Simulation summary

According to r2SCAN+rVV10//rev-vdW-DF2, the reaction Ru(cymene)(tmm)* → Ru(CH2C(CH)CH2)(cymene)* + H* on Ru(0001) precovered with 7.5 O per nm² (1.59 nm² cell, cymene: p-cymene, tmm: trimethylenemethane) (remark: the same calculation in rev-vdW-DF2 missed its lab check on clean surfaces' barriers; the clean surface's value is doubtful) has a ΔE<sub>TS</sub> relative to the clean surface (gas-phase reference for both) of 0.21 eV.
At the r2SCAN+rVV10//rev-vdW-DF2 level, the elementary step *N<sub>2</sub>H<sub>4</sub> → 2 *NH<sub>2</sub> on Mo(321) in the presence of 3.0 preadsorbed (CH<sub>3</sub>)<sub>3</sub>CN species per nm² (in-plane cell area 1.67 nm²) (remark: the same calculation in rev-vdW-DF2 missed its lab check on clean surfaces' barriers; the layer has a lower arrangement that the search missed; the layer rearranges into a higher form than its reference, and a lower one may exist; the search may have missed a lower arrangement of the layer; the clean surface's cell may differ in width) shows a ΔE<sub>TS</sub> relative to the clean surface (gas-phase reference for both) of 0.35 eV.